Computed values

adsorbed CH3CHOH on Ru(0001) was studied in rev-vdW-DF2, where its length of the O–H bond in the adsorbed state equals 0.98 angstrom. W(OH)Cl4 on Si-terminated tetragonal WSi2(112) was studied in rev-vdW-DF2 (remark: the surface itself rearranges; some starts fell apart, so it may be short-lived), where its length of the O–H bond in the adsorbed state equals 0.98 angstrom. adsorbed CH2CH2OH on Mo(110) was studied in rev-vdW-DF2, where its length of the O–H bond in the adsorbed state equals 0.98 angstrom.